{"formula": "YZr₃Al₈", "sg": "P3m1", "case": "neutral Zr_Al (site 1 of 4), supercell of 36 atoms", "xc": "HSE06 hybrid DFT", "near-Fermi-level density of states (DOS, window half-width ≈ 0.4 eV) [states/eV per atom]": 0.348}
{"formula": "orthorhombic MnNiGe", "sg": "Pnma", "xc": "HSE06 hybrid DFT", "near-Fermi-level density of states (DOS, window half-width ≈ 0.4 eV) [states/eV per atom]": 0.339, "spin polarisation of the electronic states near the Fermi level [%]": -6.31, "maximum local spin moment [Bohr magnetons]": 3.979}
{"formula": "Fe₂Co₃Pd₃", "sg": "P3m1", "case": "(112̄0) face, slab thickness = 6.6 Å", "xc": "HSE06 hybrid DFT", "near-Fermi-level density of states (DOS, window half-width ≈ 0.2 eV) [states/eV per atom]": 0.259, "spin polarisation of the electronic states near the Fermi level [%]": -5.34, "maximum local spin moment [Bohr magnetons]": 3.405}
{"formula": "Nb₁₀Si₇", "sg": "P3̄1m", "case": "As_Si (6-fold site), substituted fraction x = 1/14", "xc": "DFT-LDA", "remark": "doubtful: it includes the strain energy of another functional's geometry", "substitutional energy [eV]": 0.04}
{"formula": "Ag₂Al₂STe₃", "sg": "C2", "xc": "DSH", "calculated E_gap [eV]": 2.34}
{"formula": "Ta4NbCN4", "sg": "P3m1", "xc": "TPSS", "near-Fermi-level density of states (DOS, window half-width ≈ 0.4 eV) [states/eV per atom]": 0.320}
{"formula": "layered hexagonal MgMoN₂", "case": "Zr_Mo, substituted fraction x = 1/8", "xc": "HSE06 hybrid DFT", "calculated max. energy gap near E_F [eV]": 0.375, "calculated occupied-unoccupied gap [eV]": 0.000}
{"formula": "In₄Ga₂PAs₅", "sg": "C2", "case": "Sn_In (next to 3 As and 1 P), substituted fraction x = 1/12", "xc": "HSE06 hybrid DFT", "remark": "doubtful: it includes the strain energy of another functional's geometry", "substitutional energy [eV]": 1.12}
{"formula": "TaVMoC2", "sg": "R3m", "case": "(11-20) surface, 4.5 Å film", "xc": "DFT (PBEsol)", "WF [eV]": 3.91}
{"formula": "Mg2Zn3S5", "sg": "I-4m2", "xc": "GAM", "remark": "doubtful: it includes the strain energy of another functional's geometry", "E_form [eV/atom]": -0.82}
{"formula": "Sc₆ZnIn", "sg": "P4/mmm", "case": "Hg_Zn, substituted fraction x = 1/4", "xc": "vdW-DF3-opt2", "near-Fermi-level density of states (DOS, window half-width ≈ 0.4 eV) [states/eV per atom]": 1.421}
{"formula": "TaPd₂", "sg": "Immm", "case": "(010) face, slab thickness = 5.8 Å", "xc": "rev-vdW-DF2", "remark": "doubtful: it includes the strain energy of another functional's geometry", "surface energy [J m⁻²]": 2.79}
{"formula": "Ba2CaAu", "sg": "R3m", "xc": "r2SCAN meta-GGA", "near-Fermi-level density of states (DOS, window half-width ≈ 0.4 eV) [states/eV per atom]": 1.057}
{"formula": "Hf3ZrBi2P2", "sg": "P3m1", "case": "(11-20) surface, 5.7 Å film", "xc": "r2SCAN meta-GGA", "remark": "doubtful", "WF [eV]": 4.13}
{"formula": "CsKAs₂F₈", "sg": "C2", "xc": "SevenNet-l3i5 (machine-learned potential)", "VRH shear modulus G [GPa]": 5.53, "Hill-averaged Young's modulus [GPa]": 14.36, "maximum phonon frequency at Γ (simulation cell) [cm-1]": 582.3, "alloy formation enthalpy from the C2 parent compounds CsAsF₄ and KAsF₄ [meV/atom]": 0.700, "Poisson's ratio (Voigt–Reuss–Hill average)": 0.298, "longitudinal wave velocity of the polycrystalline aggregate [km/s]": 2.449}
{"formula": "Sc₂Se₃", "case": "Y_Sc in a sheet, substituted fraction x = 1/14", "xc": "HISS", "ionization energy [eV]": 7.46}
{"formula": "Sr2ScAgTe4", "sg": "P2/m", "xc": "HSE06 hybrid DFT", "E_form [eV/atom]": -1.36}
{"formula": "MgYSc₂O", "sg": "P4/mmm", "case": "neutral V_O, supercell of 30 atoms", "xc": "HSE06 hybrid DFT", "near-Fermi-level density of states (DOS, window half-width ≈ 0.4 eV) [states/eV per atom]": 0.607}
{"formula": "Fe₅WSi₄", "case": "(110) surface slab, around 8 Å in thickness, indices relative to the ordered structure's axes", "xc": "r2SCAN meta-GGA", "near-Fermi-level density of states (DOS, window half-width ≈ 0.2 eV) [states/eV per atom]": 0.601}
{"formula": "Ca₄YSe₅", "sg": "I4/m", "case": "(110) face, slab thickness = 13.0 Å", "xc": "DFT (PBEsol)", "surface energy [J m⁻²]": 0.69}
{"formula": "CdZn₄O₅", "sg": "I4̄", "xc": "MACE-MPA-0 (machine-learned potential)", "VRH shear modulus G [GPa]": 34.51, "Hill-averaged Young's modulus [GPa]": 94.34, "C11 [GPa]": 154.1, "C12 [GPa]": 92.54, "C13 [GPa]": 106.8, "C33 [GPa]": 141.6}
{"formula": "Ti₂MnFePt₂Al₂", "sg": "P4̄m2", "case": "neutral Al_Ti, 32-atom cell, μ_i = μ_i(pure element)", "xc": "HSE06 hybrid DFT", "remark": "doubtful: it includes the strain energy of another functional's geometry", "energy of formation [eV]": 0.63}
{"formula": "Ta₅Pt₃", "sg": "Cmmm", "xc": "DFT (PBEsol)", "mean atomic volume [A^3/atom]": 16.5}
{"formula": "La₂Cu₂AlGa₅", "sg": "Amm2", "xc": "MACE-MPA-0 (machine-learned potential)", "VRH shear modulus G [GPa]": 42.14, "Hill-averaged Young's modulus [GPa]": 105.7, "maximum phonon frequency at Γ (simulation cell) [cm-1]": 285.8, "alloy formation enthalpy from the I4mm parent compounds LaCuGa₃ and LaCuAl₃ [meV/atom]": 11.85, "Poisson's ratio (Voigt–Reuss–Hill average)": 0.254, "longitudinal wave velocity of the polycrystalline aggregate [km/s]": 4.402}